First-principles data

| Compound | System | Functional | Remark | Result |
|---|---|---|---|---|
| pair of neutral Ar and Ga atoms in vacuum | lowest state found, V(r)/(Z_1Z_2e²/4πε_0r) | scalar-relativistic r²SCAN | not checked against measurements | Coulomb screening function at an internuclear distance of 3 Å 1.3e-05; Coulomb screening function at an internuclear distance of 3.25 Å -9.01e-07 |
| pair of neutral Mg and Hf atoms in vacuum | lowest state found, V(r)/(Z_1Z_2e²/4πε_0r) | scalar-relativistic r²SCAN | not checked against measurements; lacks spin-orbit coupling, which matters here | Coulomb screening function at an internuclear distance of 0.9 Å 0.0115; Coulomb screening function at an internuclear distance of 1 Å 0.00852; Coulomb screening function at an internuclear distance of 1.1 Å 0.00625; Coulomb screening function at an internuclear distance of 1.2 Å 0.00457; Coulomb screening function at an internuclear distance of 1.3 Å 0.00337; Coulomb screening function at an internuclear distance of 1.4 Å 0.00252 |